## CuSr (R-3m, #166), (11-20) surface, d_slab = 4.3 Å
r2SCAN results
mean nearest-neighbor separation: 2.688 Å
film thickness t from the outermost nuclear positions: 2.014 Å
shortest interatomic distance: 2.355 Å